Simulation summary

r2SCAN with a full core hole gives an O atom (neighbours Zn at 1.98 Å (which has 4 O), In at 2.08 Å (5 O), In at 2.13 Å (4 O), Ga at 2.32 Å (4 O); 2.23 Å from the defect) at an O vacancy (charge 0; the missing O was bonded to 1 In, 2 Ga and 1 Zn; nearest metals Ga at 1.5 Å, Ga at 1.7 Å, Zn at 2.2 Å, In at 2.4 Å and Ga at 3.5 Å) in InGaZnO4 in the amorphous phase (remark: such values missed their lab check; a learned potential made the glass) an E_onset(with defect) − E_onset(without defect) for the same atom's O K-edge absorption of -0.10 eV and a shift of the intensity-weighted mean energy of the O K-edge absorption vs. the same atom with the defect absent of -0.13 eV.